Compound & System & Method & Remark & Activation barrier relative to the adsorbed reactant [eV] \\
\hline
SiHSiH* → 2 SiH* on Rh(100) & - & RPBE//rev-vdW-DF2 & an adsorbate has partly split & 1.16 \\
the reaction HCOOH* → HCOO* + H* on Ru(10-15) precovered with 2.2 tmm per nm² & 1.35 nm² cell, tmm: trimethylenemethane & r2SCAN+rVV10//rev-vdW-DF2 & the same calculation in rev-vdW-DF2 missed its lab check on clean surfaces' barriers; the layer rearranges into a lower form than its reference; an adsorbed state may be short-lived; the layer has a lower arrangement that the search missed; the barrier may be too high, as the path starts above the reactants' lowest state; counts from the reactant's rearranged layer; the top may be too high, as its layer is in a higher form than the reactant's; the search may have missed a lower arrangement of the layer & 0.83 \\